Calculations on S substituting for O in Li3SrNb4O12 (Im-3) (1 in 24) with vdW-DF-cx yield a density of states N(E) averaged over approximately EF ± 0.4 eV of 0.160 states/eV per atom.

With DFT-r2SCAN, we obtain for a rhenium dopant on an iron site (Re_Fe) in L12 Fe3Ge (8.33% Re) a density of states N(E) averaged over approximately EF ± 0.4 eV of 0.431 states/eV per atom, a spin polarisation of the electronic states near the Fermi level of -18.36 %, a total magnetic moment per cell of 29.33 μ_B and a largest local magnetic moment (spin contribution) of 2.792 μ_B.

Calculations on a neutral N interstitial in TaMo4N5 (Amm2) (50-atom cell) with vdW-DF3-opt2 yield a density of states N(E) averaged over approximately EF ± 0.4 eV of 0.474 states/eV per atom.

With DFT-r2SCAN, we obtain for neutral antisite tin on the niobium sublattice (Sn_Nb) (next to 6 Sn and 8 V) in Sn2V4Nb3 (P-3m1) (36-atom cell) (remark: doubtful: a missing or small moment may come from starting with too little spin, or none) a density of states N(E) averaged over approximately EF ± 0.4 eV of 0.910 states/eV per atom.

With DFT (LDA), we obtain for Cu2TiZrSi4 (P4mm) a density of states N(E) averaged over approximately EF ± 0.4 eV of 0.414 states/eV per atom.

With r2SCAN+rVV10, we obtain for Hf8CN5 (P1) a density of states N(E) averaged over approximately EF ± 0.4 eV of 0.447 states/eV per atom.

Calculations on TiLaPO (P4/nmm) with MS-PBEl yield a density of states N(E) averaged over approximately EF ± 0.4 eV of 0.451 states/eV per atom.

Calculations on a lanthanum dopant on a strontium site (La_Sr) (15-fold site) in Ga4Ir2Sr3 (C2/m) (1 in 12) with DFT-r2SCAN yield a density of states N(E) averaged over approximately EF ± 0.4 eV of 0.555 states/eV per atom.